Calculations on a neutral hafnium vacancy (V_Hf) (10-fold site) in a sheet of Hf3Se2 (20-atom cell, Hf-rich) with WC (remark: doubtful: it includes the strain energy of another functional's geometry) yield a formation energy E_f of 3.74 eV.

Calculations on a neutral Sc-on-Zr antisite in ScZr4 (C2/m) (30-atom cell, Sc-rich) with MACE-MPA-0 (machine-learned potential) yield a formation energy E_f of 0.02 eV.

With r2SCAN meta-GGA, we obtain for a neutral S vacancy (next to 2 Re and 1 V) in V2ReMoS8 (Pmm2) (24-atom cell, from the pure elements) (remark: doubtful: it includes the strain energy of another functional's geometry) a formation energy E_f of 2.90 eV.

Calculations on a neutral barium interstitial (Ba_i) in Ba2Pd6AlB (C2/m) (30-atom cell, from the pure elements) with HSE06 hybrid DFT (remark: doubtful: it includes the strain energy of another functional's geometry) yield a formation energy E_f of 2.75 eV.

Calculations on neutral fluorine at an interstitial site (F_i) in BaCaTa2O6 (P4/mmm) (30-atom cell, from the pure elements) with SevenNet-l3i5 (machine-learned potential) yield a formation energy E_f of -2.50 eV.

Calculations on a neutral In vacancy (site 3 of 6) in In2NP (Cm) (36-atom cell, from the pure elements) with r2SCAN meta-GGA yield a formation energy E_f of 4.81 eV.

Calculations on neutral boron at an interstitial site (B_i) in Zr5CN4 (Immm) (30-atom cell, from the pure elements) with r2SCAN meta-GGA yield a formation energy E_f of 4.09 eV.

Calculations on a neutral gold antisite on the silicon site (Au_Si) (3-fold site) in Y3Au4Si4 (Immm) (33-atom cell, from the pure elements) with BEEF-vdW (remark: doubtful: it includes the strain energy of another functional's geometry) yield a formation energy E_f of 0.98 eV.

With r2SCAN+D3(BJ), we obtain for a neutral tungsten vacancy (V_W) (site 1 of 3) in W3MoC2 (P2/m) (36-atom cell, from the pure elements) a formation energy E_f of 2.28 eV.

Calculations on a neutral vanadium antisite on the titanium site in Ta3TiVC5 (R3m) (40-atom cell, from the pure elements) with MACE-MPA-0 (machine-learned potential) yield a formation energy E_f of 1.03 eV.

With DFT-LDA, we obtain for a neutral Sn vacancy in Cu4In3Sn (Pmm2) (32-atom cell, from the pure elements) (remark: doubtful: it includes the strain energy of another functional's geometry) a formation energy E_f of 1.54 eV.

Calculations on a neutral silicon vacancy (V_Si) in SrZn2AlSi (I4mm) (25-atom cell, from the pure elements) with HSE06 hybrid DFT (remark: doubtful: it includes the strain energy of another functional's geometry) yield a formation energy E_f of 1.83 eV.

With PET-OMat-S (machine-learned potential), we obtain for a neutral Pt-on-Rh antisite in RhPt5In2 (Pbam) (32-atom cell, from the pure elements) a formation energy E_f of -0.28 eV.

With vdW-DF-cx, we obtain for a neutral Rh-on-La antisite in La2Rh3Co2B4 (Fmmm) (33-atom cell, from the pure elements) (remark: doubtful: it includes the strain energy of another functional's geometry) a formation energy E_f of 2.23 eV.

With r2SCAN+SOC, we obtain for a neutral lanthanum interstitial (La_i) in SrLaIr (P3m1) (27-atom cell, from the pure elements) (remark: doubtful: it includes the strain energy of another functional's geometry) a formation energy E_f of 0.61 eV.

With GGA-PBEsol, we obtain for a neutral O interstitial in Sr2Zn3Ga4Ge (P-4m2) (30-atom cell, from the pure elements) a formation energy E_f of -2.61 eV.

Calculations on neutral lithium at an interstitial site (Li_i) in Sc2CrH6 (Fm-3m) (36-atom cell, from the pure elements) with rSCAN (remark: doubtful: it includes the strain energy of another functional's geometry) yield a formation energy E_f of 0.60 eV.

With GGA-PBEsol, we obtain for a neutral tellurium vacancy (V_Te) (site 1 of 2) in PbSn2Te3 (Immm) (30-atom cell, from the pure elements) (remark: doubtful) a formation energy E_f of 1.79 eV.

With DFT-LDA, we obtain for neutral oxygen at an interstitial site (O_i) in CaY2In9 (P4/mmm) (24-atom cell, from the pure elements) (remark: doubtful: it includes the strain energy of another functional's geometry) a formation energy E_f of -2.99 eV.

Calculations on a neutral arsenic interstitial (As_i) in In5GaP4As2 (P3m1) (36-atom cell, from the pure elements) with r2SCAN meta-GGA yield a formation energy E_f of 2.33 eV.

Calculations on a neutral gold vacancy (V_Au) in Au2Sn3 (P63/mmc) (40-atom cell, Sn-rich) with OFR2 (remark: doubtful: it includes the strain energy of another functional's geometry) yield a formation energy E_f of 0.55 eV.

Calculations on a neutral Si interstitial in Sn8GeSi7 (P-4) (32-atom cell, from the pure elements) with GGA-PBEsol yield a formation energy E_f of 2.28 eV.

With GGA-PBEsol, we obtain for a neutral nickel antisite on the silicon site (Ni_Si) in BeNi2Si (P4/mmm) (32-atom cell, from the pure elements) a formation energy E_f of 0.36 eV.

Calculations on a neutral antimony antisite on the arsenic site (Sb_As) in In3As2Sb (P-3m1) (24-atom cell, from the pure elements) with r2SCAN meta-GGA (remark: doubtful: it includes the strain energy of another functional's geometry) yield a formation energy E_f of 0.51 eV.